According to mBEEF, Ta substituting for Hf in ScHfZr2 (space group P4/mmm) (1 in 8) (remark: doubtful: it includes the strain energy of another functional's geometry) has a ΔE_sub of 0.56 eV.
According to DFT (LDA), indium at the lead position (next to 2 S and 4 Te) in Pb6SSeTe4 (space group P1) (1 of 18 replaced) (remark: doubtful: it includes the strain energy of another functional's geometry) has a ΔE_sub of 0.28 eV.
According to PET-OMAD-S (machine-learned potential), nitrogen at the tellurium position (site 2 of 2) in mitrofanovite Pt3Te4 (1 of 16 replaced) has a ΔE_sub of 3.21 eV.
At the DFT-PBEsol level, Si substituting for Al (next to 6 Al and 8 Ru) in Ru3AuAl4 (space group Pmmm) (1 in 16) shows a ΔE_sub of -0.02 eV.
According to r²SCAN+rVV10, Fe substituting for Ni in PtNiCu3 (space group C2) (1 in 7) (remark: doubtful: it includes the strain energy of another functional's geometry) has a ΔE_sub of -0.03 eV.
According to r²SCAN+SOC, tellurium at the phosphorus position (4-fold site) in Rh2LaP2 (space group Fmmm) (1 of 12 replaced) (remark: doubtful: it includes the strain energy of another functional's geometry) has a ΔE_sub of 2.11 eV.
At the DFT (LDA) level, indium at the tin position (next to 6 S) in Sn2Hf2S7Se (space group P3m1) (1 of 6 replaced) (remark: doubtful: it includes the strain energy of another functional's geometry) shows a ΔE_sub of 0.81 eV.
At the AM05 level, indium at the palladium position (next to 3 Al and 8 Mg) in AlGaPd2Mg4 (space group P-6m2) (1 of 8 replaced) (remark: doubtful: it includes the strain energy of another functional's geometry) shows a ΔE_sub of 2.13 eV.
At the DFT-HSE06 level, platinum at the indium position in thortveitite-type In2Ge2O7 (space group C2/m) (1 of 6 replaced) shows a ΔE_sub of 4.61 eV.
According to AM05, germanium at the nitrogen position (6-fold site) in wurtsalt ZrZnN2 (1 of 18 replaced) (remark: doubtful: it includes the strain energy of another functional's geometry) has a ΔE_sub of 4.31 eV.
According to DFT-PBEsol, platinum at the iridium position in Zn2IrSr (space group R3m) (1 of 8 replaced) has a ΔE_sub of -1.18 eV.
At the PET-MAD-S 1.6 (machine-learned potential) level, indium at the germanium position (site 2 of 3) in ordered Sn0.4Ge0.6 (space group C2/m) (1 of 18 replaced) shows a ΔE_sub of -0.13 eV.